Formula, Symmetry, System, Functional, Remark, ²⁹Si Fermi contact term [MHz], Anisotropic HF interaction constant b for ²⁹Si (defined by A∥ = a + 2b) [MHz]
diamond cubic elemental silicon, -, "defect pair of an antimony substitutional and interstitial carbon (Sb_Si–C_i), charge +2, spin 1/2, about Cs symmetry, nucleus: Si with 4 Si at 2.29 to 2.36 Å, 3.39 Å from the atom with the most spin, mean of 2 alike", r2SCAN on HSE06 geometries, the isotropic part lacks core polarization, -35.8, -4.80
4H-SiC, P63mc, "B on C's site next to a vacancy of C, 4H polytype, charge 0, spin 1/2, on the quasi-cubic site of C and the quasi-cubic site of C, about C1 symmetry, nucleus: Si with 2 C at 1.87 Å and 1 B at 1.92 Å, 3.23 Å from the atom with the most spin", PBEsol on HSE06 geometries, the isotropic part lacks core polarization, -88.5, -9.16
beta-Si3N4, P63/m, "interstitial Ti, charge +1, spin 3/2, about S6 symmetry, nucleus: Si with 4 N at 1.73 to 1.74 Å, 5.75 Å from the atom with the most spin, mean of 6 alike", DD-PBE0 on HSE06 geometries, the isotropic part lacks core polarization, -0.34, -0.10
low quartz (silicon(IV) oxide), -, "oxygen–silicon divacancy (VO–VSi), charge +1, spin 1/2, about C1 symmetry, nucleus: Si with 4 O at 1.58 to 1.89 Å, 2.84 Å from the atom with the most spin", HSE06, this charge is never the stable one; the isotropic part lacks core polarization, 11.0, -1.26